Calculated properties

[optB88-vdW on rev-vdW-DF2 geometries] clean tungsten (110) surface, ordered monolayer of the carboxylic acid C13H26O2 (R-COOH → RCOO* + ½ H2, R = dodecyl), packing density 4.04 molecules/nm², 2 per supercell (remark: this kind of calculation missed its lab check; such changes were mostly too negative; noisy by about 0.05 eV): change in work function after coating (Δφ) = -2.02 eV
[optB88-vdW on rev-vdW-DF2 geometries] bare α-Al2O3(0001), ordered monolayer of the sulfonic acid C10H5F17O3S (R-SO3H → RSO3* + H*, R = 1H,1H,2H,2H-perfluorodecyl, H* on a surface anion), 3.41 molecules per nm², 2 per cell (remark: this kind of calculation missed its lab check; such changes were mostly too negative): change in work function after coating, taken as the vacuum-level step with band bending neglected = 0.94 eV
[r2SCAN+rVV10 on rev-vdW-DF2 geometries] bare Cu(111), ordered monolayer of the phosphonic acid C11H26NO3P (R-PO(OH)2 → RPO3H* + ½ H2, R = 11-aminoundecyl), 5.21 molecules per nm², 2 per cell (remark: this kind of calculation missed its lab check; such changes were mostly too negative): change in work function after coating (Δφ) = -1.00 eV
[optB88-vdW on rev-vdW-DF2 geometries] pristine m-HfO2(-111), ordered monolayer of the thiol C12H26S (R-SH → RS* + H*, R = dodecyl, H* on a surface anion), packing density 4.58 molecules/nm², 2 per supercell (remark: this kind of calculation missed its lab check; such changes were mostly too negative; protons moved, so the layer isn't quite the equation's product): change in work function after coating, taken as the vacuum-level step with band bending neglected = -0.71 eV